Calculated properties

At the PBEsol ΔSCF on r2SCAN geometries level, Si on Hf's site next to a vacancy of O in monoclinic HfO2 [P21/c] (charge 0, on the O site with 3 Hf at 2.04 to 2.14 Å, atom: Hf with 6 O at 2.01 to 2.16 Å, 2.2 Å from the defect) (remark: such values missed their lab check, which had only other elements; the frozen core may make Hf's shifts 10 to 20% too large) shows a binding-energy shift of the Hf 4f photoemission peak from its position in the defect-free material of 0.20 eV. According to r2SCAN ΔSCF on HSE06 geometries, a Hf atom (bonded to 6 O at 1.90 to 2.64 Å; 2.5 Å from the defect's centre; 0.8 Å into the monoclinic HfO2 from the interface) at an O vacancy (charge +1; spin moment 1 μB; 2.6 Å into the monoclinic HfO2 from the interface) in a stack of m-HfO$_2$(001)/a-SiO$_2$ heterostructure (remark: atoms' shifts narrowly missed their lab check; one small model of the interface; the mean of any spin-split line; includes a move of the unpaired electrons, which photoemission may not show; the frozen core made Hf's shifts 21% too large in test molecules) has a ΔBE (Hf 4f, same atom, with defect minus without) of 0.06 eV. At the r2SCAN ΔSCF level, a Hf atom (bonded to 6 O at 2.00 to 2.31 Å and 1 F at 2.08 Å; bonded to the added F; 3.2 Å into the amorphous HfO2 from the electrode's outer plane) at interstitial F (2.5 Å into the amorphous HfO2 from the electrode's outer plane) in a stack of TiN(001)–amorphous HfO$_2$–TiN(001) junction with O added at an areal density of 5.2 nm⁻² (remark: atoms' shifts narrowly missed their lab check; one small model of the interface; the stack has a lower, rebuilt form; includes a wider rearrangement of the stack; atoms move off their sites; the shift's zero is unsure by a few tenths of an eV; the frozen core made Hf's shifts 21% too large in test molecules) shows a shift in the hafnium 4f core-electron binding energy from its mean between 3 and 5.5 Å from the metal in defect-free amorphous HfO$_2$ of -0.11 eV. At the r2SCAN ΔSCF level, an O vacancy (VO) in ordered Hf$_{0.5}$Zr$_{0.5}$O$_2$ [Pc] (polar orthorhombic phase, Hf and Zr in alternate (001) planes, charge 0, on the O site with 2 Hf at 2.12 to 2.24 Å and 2 Zr at 2.15 to 2.26 Å, atom: Hf with 6 O at 2.05 to 2.22 Å, 2.1 Å from the defect) (remark: such values missed their lab check, which had only other elements; the frozen core may make Hf's shifts 10 to 20% too large) shows a binding-energy shift of the Hf 4f photoemission peak from its position in the defect-free material of -0.49 eV, an initial-state component of the hafnium 4f XPS chemical shift, referenced to the defect-free host of -0.08 eV and a final-state term of the Hf 4f CLS (referenced to the defect-free bulk) of -0.41 eV.